Calculations on WC (P-6m2, #187) (WC-type, [0001] tension under a constant hydrostatic pressure of 8 GPa, other stress components relaxed, stress and strain relative to the hydrostatic state) with r²SCAN (remark: past the first instability in r2SCAN) yield a strain enthalpy at 15% tensile strain of 528.0 meV atom⁻¹, a strain enthalpy at 17.5% tensile strain of 684.6 meV atom⁻¹, a strain enthalpy at 20% tensile strain of 850.8 meV atom⁻¹, a strain enthalpy at 22.5% tensile strain of 1022.6 meV atom⁻¹, a strain enthalpy at 25% tensile strain of 1196.6 meV atom⁻¹ and a strain enthalpy at 27.5% tensile strain of 1370.8 meV atom⁻¹. With PBEsol on HSE06 geometries, we obtain for an iridium-on-aluminum substitution in sapphire (Al2O3) (charge +2, spin 1, about C1 symmetry, nucleus: Al with 6 O at 1.81 to 2.04 Å, 2.89 Å from the atom with the most spin) a ²⁷Al quadrupolar coupling constant of -3.38 MHz and a net spin within the atom's Voronoi cell of 0.006 electrons. Calculations on Mg-Si co-doped h-BN-like Al0.75Sc0.25N (2.08% Mg, 2.08% Si of cation sites), constrained to be planar (relaxed lattice parameters and positions (zero stress), one Al34Sc12SiMgN48 SQS, no configurational averaging) with r2SCAN+rVV10 yield a Bader charge of Al (average) of 2.52 e, a Bader charge of Sc (average) of 1.88 e, a Bader charge of Mg (average) of 1.70 e, a Bader charge of Si (average) of 3.14 e and a Bader charge of N (average) of -2.35 e. With r²SCAN, we obtain for a hafnium-on-aluminum substitution in rhombohedral perovskite LaAlO3 (remark: this charge state isn't settled) a minimum Hf–O interatomic distance in charge state 0 of 2.01 Å and a distance of the Hf atom from the lattice site, charge 0 of 0.04 Å. Calculations on CHCC* → CH* + C2* on D0₂₃ ZrAl3(110) (Al-terminated) with harmonic transition-state theory on rev-vdW-DF2 (remark: this method missed its lab check on barriers) yield a base-10 logarithm of the forward reaction rate constant in s⁻¹ at 200 °C of -2.6, a base-10 logarithm of the forward reaction rate constant in s⁻¹ at 300 °C of 0.1, a base-10 logarithm of the forward reaction rate constant in s⁻¹ at 400 °C of 2.0 and a lg(k_rev/s⁻¹) at 300 °C, site-normalised, unit coverages of 3.6. With one-shot HSE06 on r2SCAN+rVV10 orbitals and geometries, we obtain for an isolated slab with 6 metal-atom layers built from bulk ferroelectric Pca21 HfO2 in the (100) orientation (polar axis c, 1×2 cell, bare, doped with 1 La for Hf and 1 F for O per 51 Å² cell, dopants in the middle layers) (remark: not checked against measurements; the k-mesh can miss a band edge) a higher of the two faces' vacuum levels minus the valence band edge energy of 8.45 eV, an ionization energy of the surface with the lower vacuum level of 8.33 eV, an electron affinity (E_vac − EC), higher-E_vac face of 2.94 eV, an EA (lower-vacuum-level face) of 2.82 eV and a calculated energy gap (counting any surface states) of 5.51 eV. Calculations on the aqueous cleavage of the Ge-Si bond of Ge(SiH3)(OH)2-SiH3 (a cluster model of SiGe) by OH⁻ (2 further explicit waters, etchant at 1 mol/L, associative path) with B3LYP-D4/C-PCM (remark: this method missed its lab check; ωB97M-V's barriers for Ge and SiGe are far above those from measured etch rates) yield a G(top) − G(bottom) at 25 °C for the two points that set the ωB97M-V barrier of 71.4 kJ mol⁻¹. Calculations on an O atom (bonded to 2 In and 1 Ga; 3.80 Å from the defect) at interstitial H (charge -1; as H on metal; nearest metals In at 1.8 Å, In at 2.0 Å, Ga at 2.7 Å, In at 3.5 Å and In at 3.6 Å) in amorphous In-Ga oxide (In:Ga = 2:1) with HSE06 on r2SCAN geometries (remark: such values missed their lab check; a learned potential made the glass; usually not the lowest form at this charge; includes a lasting rearrangement of the glass) yield an oxygen-17 quadrupolar coupling C_Q of 5.47 MHz. With PBE0-D3(BJ)/SMD//B3LYP-D4 with no outer waters, we obtain for the aqueous conversion of [Ce(C5H7O2)(H2O)6]³⁺ (square antiprismatic, singlet, ligand bound by 2 carbonyl O) to [Ce(C5H7O2)(H2O)8]³⁺ (bicapped square antiprismatic, singlet, ligand bound by 2 carbonyl O) (balanced by liquid water; ligand, in any protonation state: acetylacetonate) (remark: not checked against measurements) a ΔG° at 25 °C of 41.8 kJ mol⁻¹. Calculations on an ordered monolayer of the carboxylic acid C9H18O2 (R-COOH → RCOO* + H*, R = octyl, H* on a surface anion) on bare (10-10) surface of GaN (3.04 molecules/nm², 1 per cell) with optB88-vdW on rev-vdW-DF2 geometries (remark: this kind of calculation missed its lab check; such changes were mostly too negative) yield a work function shift ΔΦ on coating (vacuum-level step, excluding band bending) of -1.26 eV. Calculations on the W primary knock-on atom (PKA) in WS2 (2H, bonded to 6 S, 150-atom periodic cell, 0 K, lattice optimised with r2SCAN+rVV10, four-index PKA direction [0.69 0.31 -1 -0.51], 31° from the closest bond, path 1.2 Å from the S atom lying 2.1 Å ahead, ER = 17.2 eV (single run)) with r2SCAN molecular dynamics yield an excess potential energy over the defect-free crystal at t = 10.66 fs of 2.56 eV, an excess potential energy over the defect-free crystal at t = 13.55 fs of 3.67 eV, an excess potential energy over the defect-free crystal at t = 19.87 fs of 5.21 eV, an excess potential energy over the defect-free crystal at t = 28.96 fs of 6.07 eV, an excess potential energy over the defect-free crystal at t = 43.37 fs of 9.17 eV and an excess potential energy over the defect-free crystal at t = 62.43 fs of 10.61 eV. With LAK on r2SCAN geometries, we obtain for an O atom (bonded to 1 Ga and 3 Zn; 2.56 Å from the defect) at an O vacancy holding two H (charge +2; as one H on metal and a hydroxyl; the missing O was bonded to 1 Ga and 3 Zn; nearest metals Ga at 1.7 Å, Zn at 2.3 Å, Zn at 2.8 Å, Zn at 3.0 Å and Zn at 3.4 Å) in non-crystalline Ga-Zn oxide of metal composition Ga:Zn = 1:2 (remark: such values missed their lab check; a learned potential made the glass) an oxygen-17 quadrupolar coupling C_Q of -2.46 MHz. Calculations on the elementary step SiH3CH3* → SiH2CH3* + H* on RuSi(110) (CsCl structure, Ru/Si termination) precovered with 13.4 O nm⁻² (slab cell with a surface area of 0.97 nm²) with RPBE//rev-vdW-DF2 (remark: the surface itself rearranges; the layer rearranges into a lower form than its reference; it may split as it lands; the layer has a lower arrangement that the search missed; counts from the reactant's rearranged layer; the top may be too high, as its layer is in a higher form than the reactant's; may include a further rebuilding of the surface; the barrier may be too low, as DFT didn't follow the whole path; the reactant is unbound in this method, so this means little) yield a forward barrier Ea,fwd, referenced to the adsorbed reactant of 1.95 eV. With rev-vdW-DF2 on r2SCAN+rVV10 geometries, we obtain for one NO molecule in amorphous porous organosilicate (SiCOH) with a 2:3 molar ratio of methyl groups to silicon (Si27C18O45H54 structural model) (at the bottleneck of one simulation cell, centered 2.99 Å from the nearest atom of the unperturbed glass, shortest guest–host contact N···H 2.86 Å) (remark: not checked against measurements; the glass is a bond-switching model; the search can miss sites where the gas takes an electron or reacts; a lower path may be missing; the top is approximate, as no saddle converged) an overall permeation barrier along the optimal minimum-energy path (MEP) through the glass, referenced to the isolated gas species of -0.13 eV and a migration barrier from the lowest-energy site to the highest saddle point on the most favorable path through the glass of 0.11 eV. Calculations on N on O's site next to a vacancy of In in bixbyite In2O3 (Ia-3) (on the In site with 6 O neighbours at a mean 2.19 Å, net spin 1 μB at charge +1 and 2 μB at charge 0, in a metastable form at charge +1) with r2SCAN + one-dimensional multiphonon theory with HSE06 coupling (remark: one charge is never the lowest (negative U); from an extrapolated curve; other routes probably dominate; such values missed their lab check badly, and real capture can be far faster) yield an electron capture cross-section σn at 300 K via direct multiphonon emission, defect charge q = +1 before capture of 2.9e-17 cm². Calculations on a Zn atom (bonded to 3 O; to 4 O without the defect; 3.16 Å from the defect) at an O vacancy holding two H (charge 0; as two H on metals; the missing O was bonded to 1 In and 3 Zn; nearest metals Zn at 1.8 Å, In at 1.9 Å, Zn at 2.0 Å, Zn at 3.2 Å and Zn at 3.2 Å) in low-density amorphous structure of InGaZnO4 at 4.75 grams per cubic centimetre with HSE06 on r2SCAN geometries (remark: such values missed their lab check; a learned potential made the glass; includes a lasting rearrangement of the glass) yield a zinc-67 quadrupolar coupling C_Q of 46.9 MHz. With HSE06 ΔSCF on r2SCAN geometries, we obtain for an O atom (neighbours Ga at 1.87 Å (which has 4 O), Ga at 1.88 Å (4 O), Ga at 1.97 Å (4 O); 1.99 Å from the defect) at an O vacancy (charge +2; the missing O was bonded to 1 In and 2 Ga; nearest metals Ga at 2.1 Å, Ga at 2.3 Å, In at 2.4 Å, Ga at 3.1 Å and Ga at 3.2 Å) in amorphous In-Ga oxide (In:Ga = 1:5) (remark: not checked against measurements; a learned potential made the glass; includes a lasting rearrangement of the glass; without the cell's charged background, about 0.2 eV higher per unit of positive charge) an O 1s core-level binding energy shift relative to the O average in the defect-free film of 0.58 eV. Calculations on O-site vacancy in 5:1 In:Sc amorphous oxide (cation atomic ratio) (avg. over sites) with HSE06 (relaxed in HSE06) (remark: a learned potential made the glass; not checked against measurements) yield a lowest vacancy hopping barrier for a single hop in the +2 charge state of 0.62 eV. Calculations on a Zn atom (with a share of the trapped electrons; neighbours O at 1.93, 1.95 and 1.98 Å; nearest metal Ga at 2.47 Å; 1.49 Å from the defect) at an O vacancy (charge 0; the missing O was bonded to 2 Ga and 1 Zn; nearest metals Zn at 1.5 Å, Ga at 1.8 Å, Ga at 2.1 Å, Zn at 3.1 Å and Zn at 3.3 Å) in amorphous In-Ga-Zn oxide (In:Ga:Zn = 1:1:2) with HSE06 ΔSCF on r2SCAN geometries (remark: not checked against measurements; a learned potential made the glass; includes a lasting rearrangement of the glass) yield a Zn 2p core-level binding energy shift relative to the Zn average in the defect-free film of -0.63 eV. Calculations on interstitial hydrogen in amorphous indium gallium oxide (In:Ga = 1:1) (structure 2, 180 atoms per cell) with HSE06 + transition-state theory with r2SCAN prefactors (remark: a learned potential made the glass; the activation energy is too high, to judge by measurements) yield a log10(D [cm²/s]) (q = +1, T = 100 °C) of -18.2 and a log10(D [cm²/s]) (q = +1, T = 200 °C) of -14.6. Calculations on the complex formed by the hydrogen interstitial and an oxygen interstitial in bixbyite Y2O3 (charge 0, spin 1/2, about C1 symmetry, nucleus: Y with 7 O at 2.25 to 2.47 Å, 2.47 Å from the atom with the most spin) with r2SCAN on HSE06 geometries (remark: this charge is never the stable one) yield a net spin within the atom's Voronoi cell of 0.004 electrons. With r2SCAN + one-dimensional multiphonon theory with HSE06 coupling, we obtain for Al on N's site in wurtzite AlN (P63mc) (net spin 1 μB at charge +3 and 0 μB at charge +2, in a metastable form at charge +2) (remark: one charge is never the lowest (negative U); the repulsion is overstated; such values missed their lab check badly, and real capture can be far faster) a direct nonradiative multiphonon hole capture cross section at T = 300 K, initial charge state +2 of 1.9e-24 cm². Calculations on the protonolysis reaction Ta(CH3)3Cl2(g) + HI(g) → Ta(CH3)2Cl2I(g) + CH4(g) with ωB97M-V//ωB97X-D3(BJ) (remark: this method missed its lab check on activation energies) yield an enthalpy barrier at 298 K with respect to the free reactants on the singlet potential energy surface of 34.5 kJ mol⁻¹. With ωB97M-V/SMD//B3LYP-D4, we obtain for the Si–Si bond of the Si cluster Si(SiH3)3–SiH3 oxidized by aqueous H2O2 in the presence of F⁻ (3 extra waters included explicitly, relative to the preassociated etchant at 1 M, multistep oxidation path) (remark: this method missed its lab check) a gas-phase electronic term ΔE‡_gas of the Gibbs energy of activation at 25 °C of -28.1 kJ mol⁻¹, a continuum solvation term of the activation Gibbs energy ΔG‡ at 25 °C of 72.1 kJ mol⁻¹, a contribution of the zero-point energy change to the free energy of activation at 25 °C of -2.4 kJ mol⁻¹, a thermal enthalpy contribution to ΔG‡ at 25 °C of 5.9 kJ mol⁻¹ and a ΔG‡ − ΔH‡ at 25 °C (entropic term, −TΔS‡) of 39.3 kJ mol⁻¹. Calculations on an O atom (bonded to 3 Ga; 3.83 Å from the defect) at an O vacancy holding two H (charge +2; as one H on metal and a hydroxyl; the missing O was bonded to 3 Ga; nearest metals Ga at 1.8 Å, Ga at 1.9 Å, Ga at 2.3 Å, Ga at 3.0 Å and Ga at 3.7 Å) in amorphous Ga2O3 with HSE06 on r2SCAN geometries (remark: such values missed their lab check; a learned potential made the glass) yield an oxygen-17 quadrupolar coupling C_Q of 5.89 MHz. With rev-vdW-DF2, we obtain for adsorbed SiI2OCH(CH3)2 splitting into adsorbed CH3CH(CH3)O and SiI2 on the C54-TiSi2(131) slab (Si/Ti-terminated, axes a < b < c) (remark: this method missed its lab check; further bonds break past the saddle) a forward barrier Ea,fwd, referenced to the adsorbed reactant of 0.49 eV. Calculations on the protonolysis reaction TaBr3F2(g) + HF(g) → TaBr2F3(g) + HBr(g) with CCSD(T)//ωB97X-D3(BJ) (remark: the same calculation in ωB97M-V missed its lab check on transition metals' reaction enthalpies) yield an enthalpy change from reactants to products at 298 K of -26.1 kJ mol⁻¹. With GGA-PBEsol, we obtain for the band of the umbrella of CH3 bonded to three Mo (mixed with the antisymmetric deformation of CH3 bonded to three Mo; one mode per cell) at the reacting site after the step OMe* → O* + CH3* (earlier: OMe is adsorbed alone) on bare Mo(110) (1.1 nm² cell) (remark: such values missed their lab check in r2SCAN+rVV10; the product may have lower forms) an ω_harm of 1260 1/cm. Calculations on Ni interstitial in a-GeO2 (in charge state +2, EF = (E_VBM + E_CBM)/2, averaged over the most favourable site per cell) with PBEsol on r2SCAN geometries (remark: not checked against measurements; a learned potential made the glass) yield a solution energy relative to bulk Ni of 1.25 eV and an E_sol vs. isolated Ni atom of -4.21 eV. Calculations on the copper interstitial in argutite (GeO2) (atoms exchanged with reservoirs of the pure elements) with r2SCAN with HSE06 band edges (remark: a lower state may be missing; not checked against measurements) yield an E_form (EF at midgap) of 2.91 eV and a stable charge state q at midgap EF of 2 e. Calculations on the protonolysis reaction SiH2(CH3)2(g) + H2(g) → SiH3CH3(g) + CH4(g) with r2SCAN-D4//ωB97X-D3(BJ) yield an enthalpy change from reactants to products at 298 K of -12.4 kJ mol⁻¹. With rev-vdW-DF2, we obtain for HF adsorbed on Ru(0001) with an O precoverage of 13.8 nm⁻² (slab cell with a surface area of 1.02 nm²) a d(F–H) in the adsorbate of 0.94 Å.